{"formula": "tetragonal Co8LuYb3", "sg": "P-4m2", "xc": "HISS", "remark": "doubtful: it includes the strain energy of another functional's geometry", "mixing energy relative to YbCo2 and LuCo2 in the Fd-3m structure [meV atom⁻¹]": -17.69}
{"formula": "tetragonal Co4LuYb", "sg": "I-4m2", "xc": "HSE06 hybrid DFT", "remark": "doubtful: it includes the strain energy of another functional's geometry", "mixing energy relative to YbCo2 and LuCo2 in the Fd-3m structure [meV atom⁻¹]": -3.505}